Simulation summary

Compound  Case  Method  Remark  Nuclear quadrupole interaction constant C_Q(¹¹⁵In) [MHz]
amorphous mixed oxide of indium, gallium and zinc in the atomic proportions 10:1:1  In atom (bonded to 5 O; to 6 O without the defect; 2.33 Å from the defect) at an O vacancy (charge 0; the missing O was bonded to 3 In; nearest metals In at 2.0 Å, In at 2.1 Å, In at 2.3 Å, In at 2.9 Å and Zn at 3.2 Å)  HSE06 on r2SCAN geometries  such values missed their lab check, which had only other elements; a learned potential made the glass; it may ionize in a larger cell  -237